DFT results

Al₂Mg [Fd3̄m]; PBEsol (remark: without LO-TO splitting); highest Γ-point phonon frequency: 440 cm⁻¹